Q: What does PET-OMat-S (machine-learned potential) give for B₅AlP₅As in P3m1 (-1.5% axial strain in the [112̄0] direction)?
A: The volume is 13.2 Å³ per atom.

Task: estimate the HSE06 result for ReSTe in F4̄3m.
Answer: incompressibility 83 GPa

Task: estimate the PBEsol result for Ba₂GaAgO₄ in P4/mmm.
Answer: E_f -2.05 eV/atom

Q: What does r2SCAN give for BaSc₂Te₄O₁₂ in P1̄?
A: The volume is 16.9 Å³ per atom.

Q: What does PET-OMAD-S (machine-learned potential) give for Na2Li2MgZnTe4 in Cm (+3.6% uniaxial strain along [010])?
A: The strain energy per atom is 3.985 meV/atom and the tension-positive uniaxial stress is 1.333 GPa.

Task: estimate the r2SCAN result for Rb₃NbO₄ in I4̄2m (+1.5% (100) biaxial strain).
Answer: hole effective mass m_h* harmonically averaged over directions 3.887 m_0, strain energy per atom 1.015 meV/atom and average in-plane stress (tensile positive) 0.502 GPa

Q: What does AM05 give for CrNi2Te4 in C2/m?
A: The net spin moment is 0.34 μB per atom.

Task: estimate the HSE06 result for K₄Ag₃AuZr₂S₈ in C2 (+0.8% axial strain in the [001] direction).
Answer: calculated band gap E_g 2.62 eV